reaction Al(acac)(CH3)* → Al(CH3)* + acac* on Co(0001), acac: acetylacetonate | r²SCAN+rVV10//rev-vdW-DF2 (remark: the same calculation in rev-vdW-DF2 missed its lab check) | activation barrier from the adsorbed reactant: 0.89 eV